cubic scandium trialuminide (Pm-3m), Cu randomly substituted for Al, 2.9 defects per 100 lattice sites, i.e. 4% of the Al sublattice by DFT-PBEsol => N(E<sub>F</sub>) 0.32 states/(eV atom)
orthorhombic hafnium disilicide (Cmcm), unsupported (110) film with a thickness of 0.83 nm, made, 14 atomic layers, symmetric Si termination, as-cut d<sub>12</sub> = 0.38 Å to the subsurface Si layer by PBEsol + non-self-consistent spin-orbit coupling on rescaled r²SCAN geometries => N(E<sub>F</sub>) 0.362 states/(eV atom)
amorphous Ru<sub>65</sub>Ta<sub>35</sub> (a-Ru<sub>65</sub>Ta<sub>35</sub>), quenched from the melt by LDA on PBEsol geometries (remark: a learned potential made the glass) => DOS at the Fermi level 0.83 states/(eV atom)
Ni2Al3 (P-3m1), randomly placed Cl atoms on Ni sites, 6.0 per 100 lattice sites, or 15% of the Ni sites by DFT-PBEsol (remark: the lattice partly rebuilt itself on relaxing) => N(E<sub>F</sub>) 0.26 states/(eV atom)
orthorhombic titanium disilicide (Fddd), F randomly substituted for Si, 11.9 defects per 100 lattice sites, i.e. 18% of the Si sublattice by DFT-PBEsol (remark: the lattice partly rebuilt itself on relaxing) => N(E<sub>F</sub>) 0.49 states/(eV atom)
tetragonal Os<sub>2</sub>Al<sub>3</sub> (I4/mmm), unsupported (001) film with a thickness of 1.42 nm, made, 10 atomic layers thick, Al surface and Os subsurface layers on each side, 1.26 Å apart before relaxation by DFT (r2SCAN) => N(E<sub>F</sub>) 0.225 states/(eV atom)
cubic rhodium metal (Fm-3m), Ge randomly substituted for Rh, 2.9 defects per 100 lattice sites by r²SCAN on PBEsol geometries => N(E<sub>F</sub>) 1.1 states/(eV atom)
cubic aluminum (Fm-3m), Ti randomly substituted for Al, 5.8 defects per 100 lattice sites by DFT-PBEsol => N(E<sub>F</sub>) 0.45 states/(eV atom)